Calculated properties

* haydeeite (MgH$_{6}$Cu$_{3}$O$_{6}$Cl$_{2}$), neutral Cl$_{i}$, 36-atom host supercell, chemical potentials taken from the elemental phases: LDA (remark: doubtful: it includes the strain energy of another functional's geometry) formation energy -1.78 eV
* pyrochlore-type In$_{2}$Si$_{2}$O$_{7}$, Hg$_{In}$, substitution level 1/8: PBEsol net spin moment of the cell 0.996 μB, largest spin moment on one atom 0.098 μB